Calculated properties

Crystal, Symmetry, Case, Method, Remark, Result
tetragonal Ba3BN3, P4/mmm, n-type carriers, HSE06 with spin–orbit coupling, -, max. power factor/τ (T = 300 K) 7.2 ×10¹⁰ W/(m K² s); max. power factor/τ (T = 600 K) 24 ×10¹⁰ W/(m K² s); max. power factor/τ (T = 900 K) 48 ×10¹⁰ W/(m K² s)
Cu2MgSiSe3S, Cm, holes, r2SCAN with spin–orbit coupling, -, max. power factor/τ (T = 300 K) 18 ×10¹⁰ W/(m K² s); max. power factor/τ (T = 600 K) 50 ×10¹⁰ W/(m K² s); max. power factor/τ (T = 900 K) 70 ×10¹⁰ W/(m K² s)
monoclinic SnTaO3, C2, positive charge carriers (holes), HSE06 with spin–orbit coupling, -, max. power factor/τ (T = 300 K) 4.4 ×10¹⁰ W/(m K² s); max. power factor/τ (T = 600 K) 7.7 ×10¹⁰ W/(m K² s); max. power factor/τ (T = 900 K) 14 ×10¹⁰ W/(m K² s)
moganite (SiO2), C2/c, holes, r2SCAN with spin–orbit coupling, "The holes are so heavy that they may hop rather than move in bands, which the calculation assumes", max. power factor/τ (T = 300 K) 15 ×10¹⁰ W/(m K² s); max. power factor/τ (T = 600 K) 20 ×10¹⁰ W/(m K² s); max. power factor/τ (T = 900 K) 21 ×10¹⁰ W/(m K² s)
orthorhombic Ag2HgSnSe2S2, Fmm2, n-type carriers, r2SCAN with spin–orbit coupling, "The undoped crystal's own electrons and holes change the coefficient by 10 μV/K or more up to 10¹⁸ per cm³ at 300 K, up to 10¹⁹ at 600 K and up to 10¹⁹ at 900 K, and the second set's often at heavier doping and lower temperature too. Those values hang on the gap, and on giving electrons and holes the same relaxation time. r2SCAN usually makes a gap too narrow. HSE06 gives these bands a gap of 0.59 eV", (S²σ/τ)_max at room temperature subject to abs(S) ≥ 100 μV/K 0.54 ×10¹⁰ W/(m K² s)
triclinic AuN2Te, P-1, positive charge carriers (holes), HSE06 with spin–orbit coupling, -, max. power factor/τ (T = 300 K) 6.9 ×10¹⁰ W/(m K² s); max. power factor/τ (T = 600 K) 13 ×10¹⁰ W/(m K² s); max. power factor/τ (T = 900 K) 19 ×10¹⁰ W/(m K² s)
monoclinic Bi3In5S12, C2/m, n-type carriers, HSE06 with spin–orbit coupling, -, max. power factor/τ (T = 300 K) 6.7 ×10¹⁰ W/(m K² s); max. power factor/τ (T = 600 K) 12 ×10¹⁰ W/(m K² s); max. power factor/τ (T = 900 K) 16 ×10¹⁰ W/(m K² s)
triclinic CaB2O(OH)6·2H2O, P-1, n-type carriers, r2SCAN with spin–orbit coupling, -, max. power factor/τ (T = 300 K) 3.1 ×10¹⁰ W/(m K² s); max. power factor/τ (T = 600 K) 8.5 ×10¹⁰ W/(m K² s); max. power factor/τ (T = 900 K) 15 ×10¹⁰ W/(m K² s)
tetragonal CaHBr, P4/nmm, n-type carriers, HSE06 with spin–orbit coupling, -, max. power factor/τ (T = 300 K) 11 ×10¹⁰ W/(m K² s); max. power factor/τ (T = 600 K) 29 ×10¹⁰ W/(m K² s); max. power factor/τ (T = 900 K) 51 ×10¹⁰ W/(m K² s)
orthorhombic Ba2SiN2, Cmce, positive charge carriers (holes), r2SCAN with spin–orbit coupling, "The undoped crystal's own electrons and holes change the coefficient by 10 μV/K or more up to 10²⁰ per cm³ at 300 K, up to 10²⁰ at 600 K and up to 10²¹ at 900 K, and the second set's often at heavier doping and lower temperature too. Those values, of which some even have their sign reversed, hang on the overlap, and on giving electrons and holes the same relaxation time. r2SCAN can close a real gap", max. power factor/τ (T = 300 K) 11 ×10¹⁰ W/(m K² s); max. power factor/τ (T = 600 K) 8.8 ×10¹⁰ W/(m K² s); max. power factor/τ (T = 900 K) 6.0 ×10¹⁰ W/(m K² s)
monoclinic Na(H3PO4)(HSO4), P21, n-type carriers, HSE06 with spin–orbit coupling, -, max. power factor/τ (T = 300 K) 3.0 ×10¹⁰ W/(m K² s); max. power factor/τ (T = 600 K) 8.4 ×10¹⁰ W/(m K² s); max. power factor/τ (T = 900 K) 15 ×10¹⁰ W/(m K² s)
PrAlO3, Pm-3m, electrons, hybrid DFT (HSE06), -, max. power factor/τ (T = 300 K) 5.3 ×10¹⁰ W/(m K² s); max. power factor/τ (T = 600 K) 15 ×10¹⁰ W/(m K² s); max. power factor/τ (T = 900 K) 27 ×10¹⁰ W/(m K² s)